First-principles data

crystal & symmetry & case & functional & remark & result \\
\hline
clean NiSi(010) surface (indexed in Pnma with b as the shortest axis) & - & F atom (bonded to Si of the surface) of reacted SiF4 (split into F3Si (on Si) and F (on Si)), coverage 0.89 per nm² & r²SCAN ΔSCF on r²SCAN+rVV10 geometries & not checked against measurements; the thin slab distorts; the surface is metastable, as it has a lower form; other products may be lower & F 1s binding energy shift relative to F bonded to Si in gas-phase SiF4 (work function of the adsorbate-free surface added) -4.78 eV; F 1s initial-state shift vs. Si-bound F in SiF4(g), adsorbate-free surface work function added -1.11 eV; F 1s core-level shift minus its initial-state part, both relative to F bonded to Si in gas-phase SiF4 and with the adsorbate-free surface work function added -3.67 eV \\
(100)-oriented 180° domain boundary in polar orthorhombic ZrO2, space group Pca2_1 & - & with the tetragonal pattern kept and the polar layers in register, strained across the polar axis by +3% along a and 0% along b & r²SCAN+rVV10 & not checked against measurements & calculated electronic band gap (of a single domain, on the supercell's k-mesh) 4.36 eV; calculated electronic band gap (with the walls, on the supercell's k-mesh) 4.40 eV; valence band edge relative to the single-domain value -0.01 eV; ΔE_c relative to a single domain 0.03 eV \\
bare (0001) face of ruthenium & - & reaction HfCp(NMe2)3 → C11H22HfN3* + H* (by C-H scission; HfCp(NMe2)3 = (cyclopentadienyl)tris(dimethylamido)hafnium) at a full inhibitor layer of benzaldehyde (bound by benzaldehyde → C7H5O* + ½ H2; 2.5 per nm²), less one molecule per cell,, 1.57 nm² cell & optB88-vdW//r²SCAN+rVV10 & not checked against measurements & energy of the adsorbed products relative to the separated reactants -0.81 eV \\
aqueous cleavage of the Zn-O bond of Zn(OH)(H2O)2-OIn(OH)2(H2O) (a cluster model of an oxide of In, Ga, Zn or Sn, such as IGZO or ITO) by water & - & 3 further explicit waters, in pure water, hydrolysis & r²SCAN-D4/SMD//B3LYP-D4 & this method missed its lab check; the metal has fewer neighbors than in many solids, so may react far more easily than its film; the metal may hold too few waters; ωB97M-V's barriers on metals are below measured ones; forms with a further bridge, which can be much lower, were left out & activation free energy at 25 °C (largest rise from the reactants or any earlier minimum) 36.5 kJ/mol; per-bond log10 TST rate (rate in s⁻¹) in water alone at T = 25 °C 6.4 \\
amorphous Al2O3 with 7.2 OH per nm² & - & reaction [C2H3O2]* + MoOCl4 → Cl* + [C2H3O2]MoOCl3* at a full inhibitor layer of acetic acid (bound by AcOH + OH* → C2H3O2* + H2O; 5.4 per nm²), 1.11 nm² cell & optB88-vdW//r²SCAN+rVV10 & not checked against measurements; one patch of a glass that a learned potential made; other bonds change too; the reference layer relaxed to a lower form; the slab has a lower form & energy of the adsorbed products relative to the separated reactants 0.34 eV \\
amorphous-phase InGaZnO4 & - & Ga atom (bonded to 4 O; 3.88 Å from the defect) at interstitial H (charge -1; as a hydroxyl; nearest metals In at 2.5 Å, In at 2.5 Å, In at 2.6 Å, Zn at 2.9 Å and Ga at 3.1 Å) & DFT (r2SCAN) & not checked against measurements; a learned potential made the glass; metals trap two of the electrons, and in HSE06 such forms are almost never as stable as charge +1; includes a lasting rearrangement of the glass; without the cell's charged background, about 0.2 eV higher per unit of positive charge; with the core hole its sign may differ & Ga 1s binding energy shift in the initial-state approximation, relative to the Ga mean in the pristine film -0.18 eV; change in the atom's initial-state Ga 1s binding energy on introducing the defect 0.27 eV \\
zinc-blende GaP & F-43m & N on P's site next to a vacancy of P, in its lowest form at each charge & DD-r²SCAN & not checked against measurements & charge-state +1 relaxation volume, Fermi level pinned to the valence band edge -27.3 Å^3; relaxation volume in charge state +1 with the Fermi level at the conduction band minimum -30.1 Å^3; minimum dE_f/dε over defect orientations for biaxial tensile strain in the (001) plane, q = +1, E_F at the VBM 113 meV/%; max. slope of formation energy vs. (001) biaxial tensile strain across orientational variants of the defect, q = +1, E_F = VBM 236 meV/%; strain derivative of the defect formation energy for uniaxial stress along [110] (tensile strain positive), charge state +1, E_F at the VBM, minimum over defect orientations 26 meV/%; maximum strain derivative of the defect formation energy over orientations, uniaxial tension along [110], charge state +1, Fermi level at the VBM 168 meV/% \\
Rh(111) at zero adsorbate coverage & - & etch step CHF3(g) → CHF2 (on 1 Rh) + F (on 1 Rh) (CHF3 breaking its C-F bond), 0.99 nm² cell & r²SCAN+rVV10 & r2SCAN+rVV10's magnetism here may be an artefact & atomic charge of the reacting Rh atom at the transition state from Bader analysis 0.25 e; atomic charge of the reacting C atom at the transition state from Bader analysis 1.45 e; atomic charge of the reacting F atom at the transition state from Bader analysis -0.63 e \\
monoclinic hafnium oxide & No. 14 & W_{i}, charge +1, spin 1/2, about C1 symmetry, nucleus: O with 1 W at 2.10 Å and 3 Hf at 2.10 to 2.19 Å, 2.1 Å from the atom with the most spin, mean of 2 alike & hybrid DFT (HSE06) & - & ¹⁷O principal hyperfine coupling constant (smallest in magnitude) 1.96 MHz; intermediate-magnitude principal value of the ¹⁷O hyperfine tensor 3.79 MHz; largest-magnitude principal value of the ¹⁷O hyperfine tensor -7.20 MHz; core-polarisation term of the isotropic ¹⁷O HFCC 1.25 MHz \\
quartz (silica) & No. 154 & Li_{i}, net spin 1 μB at charge 0 and 0 μB at charge -1 & hybrid DFT (HSE06) & one charge is never the lowest (negative U); such values missed their lab check & structural relaxation energy of the q = 0 state from the atomic positions of the q = -1 state 2.25 eV; structural relaxation energy of the q = -1 state from the atomic positions of the q = 0 state 2.48 eV \\
β-Si3N4(0001) with 6.0 NH2/nm² and 6.0 NH/nm² & - & band of the antisymmetric C-H stretch of CH3 bonded to Si (4 modes per cell) at the reacting site after the step N-H* + SiMe3(NMe2) → N-SiMe2(NMe2)* + CH4, 1.5 nm² cell & DFT-PBEsol & such values missed their lab check in r2SCAN+rVV10; the product may have lower forms & intensity-weighted harmonic frequency ΣI_iω_i/ΣI_i 3030 1/cm \\
second transition state in the aqueous cleavage of the Si-N bond of Si(NH2)3-NHSiH3 (a cluster model of silicon nitride) by OH⁻ with N(CH3)4⁺ & - & 3 further explicit waters, etchant at 1 mol/L, its parts already together, associative path; at this point: H transfer & ωB97M-V/SMD//B3LYP-D4 & - & Wiberg index of the scissile Si–N bond to the leaving group 0.70; IAO atomic charge at the Si centre 1.69 e; net atomic charge of the leaving N from IAO population analysis -1.18 e \\
In-Ga-Zn oxide (amorphous, 2:1:1 metal atomic ratio) & - & O atom (bonded to 1 In, 1 Ga and 2 Zn; 2.95 Å from the defect) at an O vacancy holding one H (charge -1; as H on metal; the missing O was bonded to 3 In and 1 Zn; nearest metals Zn at 1.9 Å, In at 2.2 Å, In at 2.2 Å, In at 2.8 Å and Zn at 3.5 Å) & LAK on r²SCAN geometries & such values missed their lab check; a learned potential made the glass; it may ionize in a larger cell; metals trap two of the electrons, and in HSE06 such forms are almost never as stable as charge +1 & ¹⁷O quadrupolar coupling constant C_Q 2.47 MHz \\
neutral complex [WO2(C6H5O)(OH)(H2O)2] in water & - & distorted octahedral, singlet, ligand bound by 1 phenolic O; ligand, in any protonation state: phenolate & B3LYP-D4/C-PCM with no outer waters & - & highest harmonic frequency 3833 1/cm \\
oxygen-vacancy–sulfur complex near the interface of an amorphous HfO2 film on amorphous InGaZn4O7 & - & 0.6 Å into the amorphous InGaZn4O7 from interface 1 & hybrid DFT (HSE06) & one site in one model & total spin magnetic moment (q = 0) 0.00 μ_B; length of the shortest bond formed by the S atom, with Ga, charge state 0 2.233 Å; IAO charge of the S atom, charge state 0 -0.67 e \\
amorphous MgAl2O4 & - & reaction Al-O + H2O → Al-OH + H-O of one molecule with one Al-O bond, at one 1.83 Å bond picked for a low transition state, with the attacked Al bonded to 4 O, and the leaving O to 3 Al at angles of 112° and 131° to the bond, at the transition state & r²SCAN+rVV10 & a learned potential made the glass; other bonds change too & partial charge of the attacked aluminum from Bader analysis 2.50 e; QTAIM charge of the leaving O atom -1.62 e; Bader charge of the oxygen from the molecule -1.46 e; Bader charge on the transferred H atom 0.68 e \\